Calculated properties

CrTiCAs (space group R3m, #160) by DFT-PBEsol => calculated band gap 0.0 eV
molybdenum(IV) selenide, 2D form, biaxially strained in plane by -1% by DFT-PBEsol => lowest optical phonon at the zone centre (negative if imaginary) 168.7 cm⁻¹